GaAlNAs (P3m1), -2% biaxial strain in the (0001) plane by PBE+D3 → volume 16 Å³ per atom
ordered ScCl₁.₅Br₁.₅ (Pm) by DFT-PBEsol (remark: doubtful) → lattice constant a 8.775 Å, lattice constant c 8.941 Å
Cd₆S₃Se₂Te (Cm) by PET-OMat-S (machine-learned potential) → lowest optical phonon at the zone centre (negative if imaginary) 31.11 cm⁻¹
InScYN₃ (P3m1) by PET-OMat-S (machine-learned potential) → bulk modulus 162 GPa
Bi₄Cu₇Mn (Amm2) by SevenNet-l3i5 (machine-learned potential) (remark: doubtful: it relaxed to a cell whose proportions differ from the given one's by over 8%) → formation energy 0.1 eV per atom
antiperovskite InSc₃B (Pm-3m), under an applied pressure of 3 GPa by DFT-r2SCAN → density of states within about 0.2 eV of the Fermi level 0.876 states/eV per atom
LaZn₂SbO₆ (R-3) by MACE-MPA-0 (machine-learned potential) → elastic constant C44 41.10 GPa, Poisson's ratio (Hill average) 0.339, longitudinal speed of sound in a polycrystal 5.695 km/s, transverse speed of sound in a polycrystal 2.809 km/s, elastic Debye temperature 389.8 K
tetragonal WO₃ (P4/nmm) by PET-OMAD-S (machine-learned potential) → elastic Debye temperature 509.6 K; vs lab value: WO3 (phase not stated): Debye temperature 380 K (1 to 55 K, calorimetric, heat capacity)
W4Se7Te (P3m1), +3% biaxial strain in the (0001) plane by PBE0@PBE → computed smallest direct gap 2.027 eV
SrPdO2 (P4/mmm) by AM05 (remark: doubtful) → density of states within about 0.4 eV of the Fermi level 0.504 states/eV per atom
ScBiO₃ (R3m), lattice fixed to that of BiRuO₃ by DFT-HSE06 → computed smallest direct gap 4.282 eV
ZrNb2CN2 (I4/mmm), +1.5% biaxial strain in the (110) plane by DFT-PBE → density of states within about 0.2 eV of the Fermi level 0.409 states/eV per atom